1. TiRh2Pd (#123): HSE06 K0 242 GPa
2. ZnY3N (Pm-3m): PET-MAD-S 1.6 (machine-learned potential) K0 77 GPa
3. Mn2Sn (#139): r²SCAN (remark: doubtful) K0 81 GPa
4. Ca2NiP (#38): PBEsol K0 56 GPa
5. TaNbMoAl (#99): PBEsol K0 191 GPa
6. Ga4AsBi3 (#215): SevenNet-0 (machine-learned potential) K0 38 GPa
7. SrScTe3 (#12): r²SCAN K0 29 GPa
8. CsRbCa2Sb2 (#99): PBEsol K0 19 GPa
9. CuGaSTe (#24): PBEsol K0 68 GPa
10. Be2Cd2SeTe3 (#38): PET-MAD-S 1.6 (machine-learned potential) K0 50 GPa
11. AgLaY (#63): PET-MAD-S 1.6 (machine-learned potential) K0 38 GPa
12. In3AlSb4 (I-42m): PBEsol K0 45 GPa